First-principles data

crystal	symmetry	functional	result
orthorhombic BaPdPbBi	Cmcm, orthorhombic	r²SCAN+rVV10	volume per atom 30.2 Å³/atom
tetragonal Pb₂HgBr₂F₂	I4/mmm, tetragonal	HSE06+D3	net magnetization 0.00 μB/atom
ZnGa2GeO6	R3	a fit to the RPA's screening (on r²SCAN's bands)	inverse screening length 1.51 Å⁻¹
hexagonal CaPtP	P6₃/mmc, hexagonal	r²SCAN	heat of formation -1.26 eV/atom
monoclinic Li₂BAsO₄	Cc, monoclinic	r²SCAN	total (electronic + ionic) dielectric constant 4.7
tetragonal TaMoSe	P4/nmm, tetragonal	optB86b-vdW	net magnetization 0.00 μB/atom
half-Heusler HfCoSb	F-43m	PET-OMAD, Reuss's bound at 300 K (on a structure that the potential relaxed and DFT didn't)	Reuss bulk modulus at 300 K from a machine-learning interatomic potential 139 GPa
NaSnBr3	R3c	r²SCAN+rVV10	heat of formation -1.19 eV/atom